HfCrSi (Pnma) was studied in PBEsol, where its formation energy from the elements equals -0.63 eV atom⁻¹.

Within r2SCAN+D3(BJ), an atomically thin sheet of AlIn2Se3 (P1) (1 layer thick) is found to have a formation energy from the elements of -0.68 eV atom⁻¹.

Within rMS-RPBEl, Lu2AuCu (Pmc21) (remark: doubtful: it includes the strain energy of another functional's geometry) is found to have a formation energy from the elements of -0.60 eV atom⁻¹.

Within PET-OMAD-S+D3(BJ) (machine-learned potential), a sheet of GeGaSbSe (P3m1) (1 layer) is found to have a formation energy from the elements of -0.06 eV atom⁻¹.

A sheet of GeBi2S2Te2 (R3m) (1 layer) was studied in rVV10, where its formation energy from the elements equals -0.23 eV atom⁻¹.

Rh2Al3 (P-3m1) was studied in r2SCAN, where its formation energy from the elements equals -0.89 eV atom⁻¹.

Within MACE-MPA-0 (machine-learned potential), RuIrCu3Al5 (Cm) is found to have a formation energy from the elements of -0.43 eV atom⁻¹.

Within SevenNet-l3i5 (machine-learned potential), Hf9Ta2NbO3 (P-3m1) is found to have a formation energy from the elements of -0.82 eV atom⁻¹.

Zr2Ta2Rh (I4/mmm) was studied in r2SCAN-L (remark: doubtful: it includes the strain energy of another functional's geometry), where its formation energy from the elements equals -0.31 eV atom⁻¹.

Cd6ZnHgS6Te2 (P1) was studied in PBEsol, where its formation energy from the elements equals -0.48 eV atom⁻¹.

Li12Ta3BiO16 (R3m) was studied in LDA (remark: doubtful: it includes the strain energy of another functional's geometry), where its formation energy from the elements equals -2.59 eV atom⁻¹.

La2Ti2SiO9 (C2/m) was studied in r2SCAN, where its formation energy from the elements equals -3.53 eV atom⁻¹.

SrZnSb2 (Pnma) was studied in PET-OMAD-S (machine-learned potential), where its formation energy from the elements equals -0.58 eV atom⁻¹.

As measured, FeSi2 (Cmce) has a formation enthalpy of -19.4 kcal/mol (β-lebeauite, 298 K). beta-iron disilicide was studied in HSE06 (remark: doubtful: it includes the strain energy of another functional's geometry), where its formation energy from the elements equals -0.07 eV atom⁻¹.

YFe6Si6 (P6/mmm) was studied in r2SCAN, where its formation energy from the elements equals -0.34 eV atom⁻¹.

Within r2SCAN, In4GaP2As3 (C2) is found to have a formation energy from the elements of -0.40 eV atom⁻¹.

Within r2SCAN, SnSiN2 (Ima2) is found to have a formation energy from the elements of -0.54 eV atom⁻¹.

Al5NP4 (Imm2) was studied in r2SCAN, where its formation energy from the elements equals -0.79 eV atom⁻¹.

In the lab, MgAl2O4 (cubic, Fd-3m) shows a formation enthalpy of -2315 kJ/mol, or -3.428 eV/atom. CaTi2O4-type magnesium aluminate was studied in r2SCAN, where its formation energy from the elements equals -3.22 eV atom⁻¹.

Ta2W6NbMo (Amm2) was studied in WC (remark: doubtful: it includes the strain energy of another functional's geometry), where its formation energy from the elements equals -0.08 eV atom⁻¹.

Ti6Rh7Al16 (Fm-3m) was studied in rev-vdW-DF2 (remark: doubtful: it includes the strain energy of another functional's geometry), where its formation energy from the elements equals -0.72 eV atom⁻¹.

Ti6PdSb (Pm-3) was studied in RPA@r2SCAN, where its formation energy from the elements equals -0.36 eV atom⁻¹.

TiMo5Al2 (P-4m2) was studied in r2SCAN, where its formation energy from the elements equals -0.29 eV atom⁻¹.

Within r2SCAN, Ba3Sr5Ca2Zn2 (Imm2) is found to have a formation energy from the elements of -0.05 eV atom⁻¹.